crystal & space group & case & theory & remark & ionization energy [eV] \\
\hline
Pb$_{3}$CdSSe$_{3}$ & - & neutral Pb antisite on the Cd site (Pb$_{Cd}$) in a sheet, 32-site supercell & HSE06 & doubtful & 4.9 \\
(010)-oriented KLi$_{2}$As surface & Pmmn & d$_{slab}$ = 9.9 Å & PBEsol & - & 3.0 \\
SrZnO2 & Pnma & (100) surface, 8.7 Å film & LDA & - & 4.9 \\
(100)-oriented ordered In$_{0.8}$Al$_{0.2}$P$_{0.6}$Sb$_{0.4}$ surface & I-4m2 & d$_{slab}$ = 6.4 Å & BEEF-vdW & - & 4.9 \\
(010)-oriented BaCaSi surface & Pnma & d$_{slab}$ = 10.0 Å & rMS-RPBEl & - & 2.4 \\
(11-20)-oriented LaMnSbO$_{6}$ surface & P312 & d$_{slab}$ = 5.1 Å & vdW-DF-cx & - & 5.7 \\
(100)-oriented Rb$_{3}$NiO$_{2}$ surface & P4$_{2}$/mnm & d$_{slab}$ = 12.5 Å & HSE06 & - & 1.7 \\
CdHg4STe4 & Imm2 & (100) surface, 9.0 Å film & PBEsol & - & 5.1 \\
(11-20)-oriented Ga$_{5}$N$_{2}$P$_{2}$Sb surface & R3m & d$_{slab}$ = 3.6 Å & HISS+SOC & doubtful: this k-mesh is coarse for a metal & 6.0 \\
PbSnSSe & Pm & sheet, 1 layer & r2SCAN+rVV10 & doubtful & 5.2 \\
In2TeS & Pmn21 & (110) surface, 15.6 Å film & HSE06 & - & 5.3 \\
(010)-oriented Cu$_{2}$CdSiSe$_{3}$Te surface & Cm & d$_{slab}$ = 12.3 Å & PBEsol & - & 5.3 \\
(11-20)-oriented KCdBiCl$_{6}$ surface & P312 & d$_{slab}$ = 10.4 Å & HSE12s & - & 8.1 \\
CsTlCu2Cl4 & I222 & (100) surface, 7.4 Å film & LDA & - & 5.7 \\
perovskite YGaO3 & Pnma & (001) surface, 7.9 Å film & HSE03+SOC & - & 6.9 \\
(001)-oriented caesium borohydride surface & F-43m & d$_{slab}$ = 7.2 Å & HSE06 & - & 7.3 \\
CaPb$_{2}$O$_{2}$Cl$_{2}$ & - & neutral O-site vacancy (V$_{O}$) in a sheet, 35-site supercell & r²SCAN & - & 4.8 \\
K4CdBi2 & R-3m & (11-20) surface, 12.2 Å film & LDA & - & 3.2 \\
(010)-oriented InBiTe surface & Pnma & d$_{slab}$ = 8.9 Å & LDA & - & 4.6 \\
(110)-oriented CuBO$_{2}$ surface & I-42d & d$_{slab}$ = 15.2 Å & r2SCAN+D3(BJ)-ATM & - & 4.7 \\
(110)-oriented CaZnSn surface & F-43m & d$_{slab}$ = 7.0 Å & optB88-vdW & - & 4.0 \\
(100)-oriented hafnium germanate surface & P-42$_{1}$m & d$_{slab}$ = 4.6 Å & HISS & - & 9.6 \\
ZrGeSeTe$_{3}$ & Cmc2$_{1}$ & two-dimensional structure, 2 monolayers & LDA & - & 5.0 \\
KNa2P & Fm-3m & (110) surface, 5.1 Å film & SCAN+rVV10 & - & 2.3 \\